DFT results

rigid-ion Morse (force field) run on monoclinic magnesium metagermanate (MgGeO3) (C2/m, monoclinic) finished: softest optical mode frequency at q = 0 (negative if unstable) = 84.31 cm-1
PET-OMAD-S (machine-learned potential) run on trigonal HfSiC2 (P3m1, trigonal) finished: softest optical mode frequency at q = 0 (negative if unstable) = 37.35 cm-1
PET-OMAD-S (machine-learned potential) run on Ti3MoSi2C6 (C2) finished: softest optical mode frequency at q = 0 (negative if unstable) = 177.2 cm-1
PET-OMat-S (machine-learned potential) run on tetragonal Ta2RuCo (P4/mmm, tetragonal) (remark: not the ground state) finished: softest optical mode frequency at q = 0 (negative if unstable) = 62.36 cm-1
PBEsol run on Na3Li3Cl4I2 (P2/m) finished: softest optical mode frequency at q = 0 (negative if unstable) = 44.05 cm-1
MACE-MPA-0 (machine-learned potential) run on orthorhombic La2Ni2Ga3Al (Cmmm, orthorhombic) finished: softest optical mode frequency at q = 0 (negative if unstable) = 64.33 cm-1
PBEsol run on PtPdSi2 (Pmn21) finished: softest optical mode frequency at q = 0 (negative if unstable) = 62.61 cm-1
PBEsol run on trigonal CaCuAlSb2 (P3m1, trigonal) finished: softest optical mode frequency at q = 0 (negative if unstable) = 54.12 cm-1
MACE-MPA-0 (machine-learned potential) run on orthorhombic Mn2FeSn (Ama2, orthorhombic) finished: softest optical mode frequency at q = 0 (negative if unstable) = 80.50 cm-1
MACE-MPA-0 (machine-learned potential) run on orthorhombic CoNiGeSi (Pmc21, orthorhombic) finished: softest optical mode frequency at q = 0 (negative if unstable) = 130.4 cm-1
PET-MAD-S 1.6 (machine-learned potential) run on trigonal GaBP2 (P3m1, trigonal) finished: softest optical mode frequency at q = 0 (negative if unstable) = 134.4 cm-1
PET-OMat-S+D3(BJ) (machine-learned potential) run on beta-indium(II) selenide finished: softest optical mode frequency at q = 0 (negative if unstable) = 17.52 cm-1
PBE run on trigonal InGaSb2 (P3m1, trigonal) finished: softest optical mode frequency at q = 0 (negative if unstable) = 33.22 cm-1
PBEsol run on trigonal Hg2SSe (P3m1, trigonal) finished: softest optical mode frequency at q = 0 (negative if unstable) = 21.93 cm-1
PBEsol run on TiNbN2 (P-6m2) finished: softest optical mode frequency at q = 0 (negative if unstable) = 202.5 cm-1
MACE-MPA-0 (machine-learned potential) run on tetragonal YSc4N5 (I4/m, tetragonal) finished: softest optical mode frequency at q = 0 (negative if unstable) = 195.0 cm-1
PBEsol run on orthorhombic Cd2Hg2ZnS5 (Imm2, orthorhombic) finished: softest optical mode frequency at q = 0 (negative if unstable) = 24.36 cm-1
MACE-MPA-0 (machine-learned potential) run on monoclinic Ta3Ge2Si4 (C2, monoclinic) finished: softest optical mode frequency at q = 0 (negative if unstable) = 112.4 cm-1
MACE-MPA-0+D3(BJ) (machine-learned potential) run on rhombohedral In2TeSe (R3m, rhombohedral) finished: softest optical mode frequency at q = 0 (negative if unstable) = 18.21 cm-1
SevenNet-l3i5 (machine-learned potential) run on rhombohedral TlBiSeTe (R3m, rhombohedral) finished: softest optical mode frequency at q = 0 (negative if unstable) = 35.53 cm-1
PBEsol run on GaAlNP (P3m1) finished: softest optical mode frequency at q = 0 (negative if unstable) = 115.2 cm-1
PBEsol run on rhombohedral NaCoOTe (R3m, rhombohedral) finished: softest optical mode frequency at q = 0 (negative if unstable) = 97.14 cm-1
MACE-MPA-0+D3(BJ) (machine-learned potential) run on trigonal Rb2LiFeF6 (P-3m1, trigonal) finished: softest optical mode frequency at q = 0 (negative if unstable) = 48.73 cm-1
PET-OMat-S (machine-learned potential) run on trigonal HfZr2N3 (P-3m1, trigonal) finished: softest optical mode frequency at q = 0 (negative if unstable) = 111.3 cm-1
PET-OMat-S (machine-learned potential) run on FeNi4 (Immm) finished: softest optical mode frequency at q = 0 (negative if unstable) = 118.5 cm-1
PBEsol run on trigonal CsRbTiF6 (P3m1, trigonal) finished: softest optical mode frequency at q = 0 (negative if unstable) = 45.47 cm-1
PET-OMat-S (machine-learned potential) run on monoclinic Ni2Al5 (C2/m, monoclinic) finished: softest optical mode frequency at q = 0 (negative if unstable) = 134.6 cm-1
SevenNet-l3i5 (machine-learned potential) run on monoclinic In4S5Se (C2, monoclinic) finished: softest optical mode frequency at q = 0 (negative if unstable) = 42.76 cm-1
PBEsol run on orthorhombic VWN2 (Imm2, orthorhombic) finished: softest optical mode frequency at q = 0 (negative if unstable) = 246.5 cm-1
MACE-MPA-0 (machine-learned potential) run on hexagonal ZrMoN2 (P-6m2, hexagonal) (remark: doubtful: it relaxed to a cell whose proportions differ from the given one's by over 8%) finished: softest optical mode frequency at q = 0 (negative if unstable) = -87.74 cm-1
PBE run on orthorhombic RuNiSi2 (Pmn21, orthorhombic) finished: softest optical mode frequency at q = 0 (negative if unstable) = 118.5 cm-1
PBEsol run on MgCoF4 (Cmmm) finished: softest optical mode frequency at q = 0 (negative if unstable) = 74.13 cm-1